First-principles data

Crystal	System	Functional	Remark	Result
unsupported 8-cation-layer (101) slab cleaved from ferroelectric o-ZrO2 (Pca21)	polar along c, each face carrying 3 NH3 per 37 Å² surface cell	r²SCAN+rVV10	not checked against measurements; it may have no barrier to the lower form; only metastable	mean bond length of NH2 bound to 2 cations (at the polarization's positive face) 2.33 Å; mean Bader charge of NH2 bound to 2 cations (at the polarization's positive face) -0.66 e; mean bond length of NH3 bound to 1 cation (at the polarization's positive face) 2.45 Å; mean Bader charge of NH3 bound to 1 cation (at the polarization's positive face) 0.04 e; mean bond length of O bound to 3 cations (at the polarization's positive face) 2.13 Å; mean Bader charge of O bound to 3 cations (at the polarization's positive face) -1.32 e
slab model of the monoclinic Hf0.5Zr0.5O2 (010) surface (P21/c, free-standing, 6 cation layers)	Hf and Zr on alternating planes, each surface covered with 1 NH3 per 27 Å² cell	r²SCAN+rVV10	not checked against measurements; sensitive to the arrangement of H	mean bond length of NH2 bound to 2 cations (at the face with the higher vacuum level) 2.23 Å; mean Bader charge of NH2 bound to 2 cations (at the face with the higher vacuum level) -0.57 e; mean bond length of O bound to 2 cations (at the face with the higher vacuum level) 2.03 Å; mean Bader charge of O bound to 2 cations (at the face with the higher vacuum level) -1.27 e; mean bond length of O bound to 3 cations (at the face with the higher vacuum level) 2.14 Å; mean Bader charge of O bound to 3 cations (at the face with the higher vacuum level) -1.33 e